DFT results

r2SCAN run on amorphous ternary oxide containing indium and gallium in a mole ratio of 2 to 1, In atom (with a share of the trapped electrons; neighbours O at 2.10, 2.15, 2.24 and 2.41 Å; nearest metal In at 2.81 Å; 2.6 Å from the defect) at interstitial H (charge -1; as a hydroxyl; nearest metals Ga at 2.4 Å, In at 2.5 Å, In at 2.6 Å, In at 2.6 Å and In at 2.9 Å) (remark: not checked against measurements; a learned potential made the glass; it may ionize in a larger cell; metals trap two of the electrons, and in HSE06 such forms are almost never as stable as charge +1; without the cell's charged background, about 0.2 eV higher per unit of positive charge; with the core hole its sign may differ) finished: initial-state In 1s core-level shift (CLS) from the mean In binding energy in the defect-free film = 0.05 eV, defect-induced initial-state shift in the In 1s binding energy of the same atom = 0.02 eV